gas-phase dissociation InCl2(SMe) → InCl(SMe) + Cl / ωB97M-V//ωB97X-D3(BJ) (remark: not checked against measurements) / BDE at 0 K: 3.81 eV
gas-phase dissociation GeCpCl3 → GeCl3 + Cp / r²SCAN-D4//ωB97X-D3(BJ) (remark: not checked against measurements) / BDE at 0 K: 2.31 eV
the gas-phase dissociation ZnCl(StBu) → ZnCl + StBu / r²SCAN-D4//ωB97X-D3(BJ) (remark: not checked against measurements) / BDE at 0 K: 3.33 eV
the gas-phase dissociation SiF(OH)2 → Si(OH)2 + F / r²SCAN-D4//ωB97X-D3(BJ) (remark: not checked against measurements) / BDE at 0 K: 4.82 eV
gas-phase dissociation Rh(CO)(PMe3) → Rh(PMe3) + CO / ωB97M-V//ωB97X-D3(BJ) (remark: not checked against measurements) / BDE at 0 K: 1.63 eV
dissociation of BH3(AsH3) into BH2(AsH3) and H in the gas phase / PBE0-D3(BJ)//ωB97X-D3(BJ) (remark: not checked against measurements) / BDE at 0 K: 3.89 eV
dissociation of MoCl(NH2) into Mo(NH2) and Cl in the gas phase / CCSD(T)//ωB97X-D3(BJ) (remark: not checked against measurements; a structure keeps a stray imaginary mode) / BDE at 0 K: 4.47 eV
dissociation of CF2Br into CFBr and F in the gas phase / PBE0-D3(BJ)//ωB97X-D3(BJ) (remark: not checked against measurements) / BDE at 0 K: 4.21 eV